LaAgIn in #187 / r²SCAN / mean Bader basin volume (La): 24.3 Å³ / mean Bader basin volume (Ag): 26.6 Å³ / mean Bader basin volume (In): 28.8 Å³
C13H14Cl2N2Pb in #11 / r2SCAN+rVV10 / mean Bader basin volume (N): 15.5 Å³ / mean Bader basin volume (H): 6.5 Å³ / mean Bader basin volume (Pb): 24.5 Å³ / mean Bader basin volume (C): 9.8 Å³ / mean Bader basin volume (Cl): 35.1 Å³
Ba2Zr3S8 in #12 / r2SCAN+rVV10 / mean Bader basin volume (Ba): 28.3 Å³ / mean Bader basin volume (Zr): 12.6 Å³ / mean Bader basin volume (S): 32.4 Å³
La4RhSn in P21/m / r²SCAN / mean Bader basin volume (La): 29.1 Å³ / mean Bader basin volume (Rh): 32.1 Å³ / mean Bader basin volume (Sn): 45.8 Å³
Y3Ni2Al9 in #71 / r²SCAN / mean Bader basin volume (Y): 16.0 Å³ / mean Bader basin volume (Ni): 23.0 Å³ / mean Bader basin volume (Al): 17.5 Å³
SrNiCuSi in P-6m2 / r²SCAN / mean Bader basin volume (Sr): 20.3 Å³ / mean Bader basin volume (Ni): 17.2 Å³ / mean Bader basin volume (Cu): 17.1 Å³ / mean Bader basin volume (Si): 20.9 Å³
PtIn in C2/m / r²SCAN / mean Bader basin volume (Pt): 20.9 Å³ / mean Bader basin volume (In): 16.8 Å³
BaCa5As4 in C2/m / r2SCAN+rVV10 / mean Bader basin volume (Ba): 28.4 Å³ / mean Bader basin volume (Ca): 16.4 Å³ / mean Bader basin volume (As): 49.1 Å³
Zr2Fe3Al in #166 / r²SCAN / mean Bader basin volume (Zr): 15.1 Å³ / mean Bader basin volume (Fe): 16.8 Å³ / mean Bader basin volume (Al): 11.4 Å³
Y6Cu2Al in Immm / r²SCAN / mean Bader basin volume (Y): 22.4 Å³ / mean Bader basin volume (Cu): 28.9 Å³ / mean Bader basin volume (Al): 42.5 Å³
Hf6VAs2 in #189 / r²SCAN / mean Bader basin volume (Hf): 17.3 Å³ / mean Bader basin volume (V): 19.6 Å³ / mean Bader basin volume (As): 24.6 Å³
TlAgFe2I8 in #12 / r2SCAN+U+rVV10 / mean Bader basin volume (Tl): 34.6 Å³ / mean Bader basin volume (Ag): 20.4 Å³ / mean Bader basin volume (Fe): 14.4 Å³ / mean Bader basin volume (I): 47.6 Å³
ScMg2Au in #216 / r²SCAN / mean Bader basin volume (Sc): 12.9 Å³ / mean Bader basin volume (Mg): 8.4 Å³ / mean Bader basin volume (Au): 46.9 Å³
Mg2Cu3Al in #194 / r²SCAN / mean Bader basin volume (Mg): 6.1 Å³ / mean Bader basin volume (Cu): 20.7 Å³ / mean Bader basin volume (Al): 13.3 Å³
PtTe in #166 / r2SCAN+rVV10 / mean Bader basin volume (Pt): 19.7 Å³ / mean Bader basin volume (Te): 26.1 Å³
La4SnGeN in #63 / r²SCAN / mean Bader basin volume (La): 25.1 Å³ / mean Bader basin volume (Sn): 46.9 Å³ / mean Bader basin volume (Ge): 41.6 Å³ / mean Bader basin volume (N): 15.4 Å³
EuPaIr2 in #59 / r²SCAN / mean Bader basin volume (Eu): 20.5 Å³ / mean Bader basin volume (Pa): 20.6 Å³ / mean Bader basin volume (Ir): 26.7 Å³
Tl2Ag3(PO4)3 in #15 / r²SCAN / mean Bader basin volume (Tl): 15.0 Å³ / mean Bader basin volume (Ag): 18.5 Å³ / mean Bader basin volume (P): 2.8 Å³ / mean Bader basin volume (O): 13.6 Å³
PdSO3 (palladium sulfite) in #11 / r2SCAN+rVV10 / mean Bader basin volume (Pd): 18.6 Å³ / mean Bader basin volume (S): 6.7 Å³ / mean Bader basin volume (O): 14.8 Å³
FeIrO4 in P2/c / r2SCAN+U / mean Bader basin volume (Fe): 7.6 Å³ / mean Bader basin volume (Ir): 11.3 Å³ / mean Bader basin volume (O): 11.0 Å³
Ta4W2Ga3C3 in #15 / r²SCAN / mean Bader basin volume (Ta): 13.4 Å³ / mean Bader basin volume (W): 14.8 Å³ / mean Bader basin volume (Ga): 17.3 Å³ / mean Bader basin volume (C): 10.2 Å³
VRhIrZn in #216 / r²SCAN / mean Bader basin volume (V): 8.9 Å³ / mean Bader basin volume (Rh): 16.0 Å³ / mean Bader basin volume (Ir): 19.0 Å³ / mean Bader basin volume (Zn): 10.1 Å³
C10H11ClO4S in #4 / r2SCAN+rVV10 / mean Bader basin volume (C): 9.8 Å³ / mean Bader basin volume (H): 6.1 Å³ / mean Bader basin volume (O): 16.0 Å³ / mean Bader basin volume (S): 5.5 Å³ / mean Bader basin volume (Cl): 29.2 Å³
Cs3YBi2S6 in #12 / r2SCAN+rVV10 / mean Bader basin volume (Cs): 35.6 Å³ / mean Bader basin volume (Y): 14.9 Å³ / mean Bader basin volume (Bi): 22.4 Å³ / mean Bader basin volume (S): 31.6 Å³